First-principles data

Formula, System, Theory, Remark, Result
Sb atom inserted into amorphous Ti₄₇N₃₃O₂₀, "relaxed from the largest voids, mean over sites", PBEsol on r2SCAN geometries, the same calculation in r2SCAN missed its lab check; a learned potential made the glass; other atoms move most in some hops; the glass settled further at some sites; single hops understate the barrier to diffusion, "single-hop diffusion barrier, easiest hop 2.43 eV; transition-state solution energy for the easiest hop, relative to bulk antimony 2.74 eV"
an extra Sb atom in amorphous Ni50Ta50, "relaxed from the largest voids, mean over sites", RPBE on r2SCAN geometries, the same calculation in r2SCAN missed its lab check; a learned potential made the glass; other atoms move most in some hops; single hops understate the barrier to diffusion, "single-hop diffusion barrier, easiest hop 1.75 eV"
an extra Ge atom in amorphous Hf41Si11N48, "relaxed from the largest voids, mean over sites", r²SCAN, this method missed its lab check; a learned potential made the glass; single hops understate the barrier to diffusion, "single-hop diffusion barrier, easiest hop 0.95 eV; transition-state solution energy for the easiest hop, relative to bulk germanium 1.87 eV"
an extra Hf atom in amorphous MoN, "relaxed from the largest voids, mean over sites", RPBE on r2SCAN geometries, the same calculation in r2SCAN missed its lab check; a learned potential made the glass; single hops understate the barrier to diffusion, "single-hop diffusion barrier, easiest hop 1.52 eV; transition-state solution energy for the easiest hop, relative to bulk hafnium -0.12 eV"
Re atom inserted into amorphous Ni₆₀Nb₄₀, "relaxed from the largest voids, mean over sites", RPBE on r2SCAN geometries, the same calculation in r2SCAN missed its lab check; a learned potential made the glass; single hops understate the barrier to diffusion, "single-hop diffusion barrier, easiest hop 1.54 eV"
an extra Au atom in amorphous ZrB2, "relaxed from the largest voids, mean over sites", RPBE on r2SCAN geometries, the same calculation in r2SCAN missed its lab check; a learned potential made the glass; some hops end in hardly any well; single hops understate the barrier to diffusion, "single-hop diffusion barrier, easiest hop 2.07 eV; transition-state solution energy for the easiest hop, relative to bulk gold 3.01 eV"
Bi atom inserted into amorphous Ta₄N, "relaxed from the largest voids, mean over sites", r²SCAN, this method missed its lab check; a learned potential made the glass; single hops understate the barrier to diffusion, "single-hop diffusion barrier, easiest hop 2.51 eV; transition-state solution energy for the easiest hop, relative to bulk bismuth 3.62 eV"
an extra Hf atom in amorphous W39Si23N38, "relaxed from the largest voids, mean over sites", PBEsol on r2SCAN geometries, the same calculation in r2SCAN missed its lab check; a learned potential made the glass; the glass settled further at some sites; other atoms move most in some hops; some hops don't start from their lowest state; single hops understate the barrier to diffusion, "single-hop diffusion barrier, easiest hop 2.01 eV"
an extra Y atom in amorphous Cu50Ta50, "relaxed from the largest voids, mean over sites", r²SCAN, this method missed its lab check; a learned potential made the glass; other atoms move most in some hops; single hops understate the barrier to diffusion, "single-hop diffusion barrier, easiest hop 1.80 eV"
an extra Re atom in amorphous MoN, "relaxed from the largest voids, mean over sites", PBEsol on r2SCAN geometries, the same calculation in r2SCAN missed its lab check; a learned potential made the glass; the glass settled further at some sites; single hops understate the barrier to diffusion, "single-hop diffusion barrier, easiest hop 1.31 eV; transition-state solution energy for the easiest hop, relative to bulk rhenium 2.05 eV"
La atom inserted into amorphous Ta₅₀N₃₂O₁₈, "relaxed from the largest voids, mean over sites", RPBE on r2SCAN geometries, the same calculation in r2SCAN missed its lab check; a learned potential made the glass; some hops end in hardly any well; the glass settled further at some sites; other atoms move most in some hops; single hops understate the barrier to diffusion, "single-hop diffusion barrier, easiest hop 2.58 eV; transition-state solution energy for the easiest hop, relative to bulk lanthanum 0.84 eV"
an extra Sn atom in amorphous W50Si20N30, "relaxed from the largest voids, mean over sites", r²SCAN, this method missed its lab check; a learned potential made the glass; other atoms move most in some hops; single hops understate the barrier to diffusion, "single-hop diffusion barrier, easiest hop 2.12 eV; transition-state solution energy for the easiest hop, relative to bulk tin 3.94 eV"